Calculations on a (010) slab of wolframite-type MnMoO4 with r²SCAN+U yield an IP of 6.1 eV. Calculations on a (110) slab of Al2SiTe (space group I-42d) with r²SCAN yield an IP of 5.1 eV. With r²SCAN+rVV10, we obtain for the (110) surface of LiZnP (space group F-43m) an IP of 4.2 eV. With r²SCAN, we obtain for a (0001) slab of SrAlIO6 (space group P-31c) an IP of 4.3 eV. With r²SCAN, we obtain for a (101) slab of BaCaPb (space group Pnma) an IP of 2.5 eV. Calculations on the (100) surface of Ca3PI3 (space group I4132) with r²SCAN yield an IP of 4.8 eV. Calculations on the (01-12) surface of Sr3NiNb2O9 (space group P-3m1) with r²SCAN yield an IP of 5.0 eV. Calculations on a (112) slab of orthorhombic KSCN with r²SCAN yield an IP of 5.6 eV. Calculations on a (100) slab of cubic ScF3 with r²SCAN+rVV10 yield an IP of 10.0 eV. With r²SCAN+rVV10, we obtain for a (10-1) slab of SiPN3 (space group P2_1) an IP of 7.1 eV. With r²SCAN, we obtain for a (102) slab of MgBeSe2 (space group I-42d) an IP of 6.3 eV. Calculations on a (001) slab of delta′-SrSiO3 with r²SCAN yield an IP of 6.2 eV. With r²SCAN+rVV10, we obtain for a (100) slab of K3TaTe4 (space group I-43m) an IP of 5.3 eV. Calculations on a (001) slab of Cu4TiS4 (space group I-42m) with r²SCAN+rVV10 yield an IP of 5.8 eV. Calculations on a (100) slab of Sb2TeS2 (space group C2/m) with r²SCAN+rVV10 yield an IP of 5.4 eV. With r²SCAN, we obtain for a (100) slab of Sc2GeTe4 (space group C2/m) an IP of 5.0 eV. Calculations on a (112) slab of ordered Cd0.5Zn0.5S (space group P-4m2) with r²SCAN yield an IP of 6.3 eV. With r²SCAN, we obtain for a (110) slab of cubic BAs an IP of 5.3 eV. Calculations on the (110) surface of Na2BaSiS4 (space group I-42m) with r²SCAN yield an IP of 4.4 eV. With r²SCAN+rVV10, we obtain for a (0001) slab of InGeSe3 (space group R-3) an IP of 6.1 eV. Calculations on the (001) surface of LaO(NO3) (space group Pmmn) with r²SCAN yield an IP of 7.6 eV. With r²SCAN+rVV10, we obtain for the (001) surface of Ba2Ca2Sb2O (space group I4/mmm) an IP of 2.8 eV. Calculations on a (0001) slab of SiAsSe3 (space group R-3) with r²SCAN+rVV10 yield an IP of 5.7 eV. With r²SCAN, we obtain for the (110) surface of CaGe2O5 (space group P-1) an IP of 6.9 eV.